DFT results

Task: estimate the DFT-r2SCAN result for triclinic Ga2HfO5 in #2.
Answer: V/N 11.9 A^3/atom

Q: What does DD-RSH-CAM give for orthorhombic MgCN2 in #63?
A: The calculated band gap Eg is 6.33 eV.

Q: What does r2SCAN+U give for tetragonal KBa5Fe7O16 in #82?
A: The maximum magnetic moment on an individual atom is 3.71 μ_B, the saturation magnetisation μ_0M_s is 0.10 T and the energetic preference for ferromagnetism over the lowest-lying alternative ordering is -250 meV per magnetic atom.

Q: What does DFT-r2SCAN give for Sr2HfRuO6 in I4/m?
A: The magnetic moment is 0.20 μ_B/atom.